Computed values

rhombohedral TiV2C2 (11-20) surface [R-3m], 10.3 Å film / HSE03 / calculated VBM–CBM gap 0.0 eV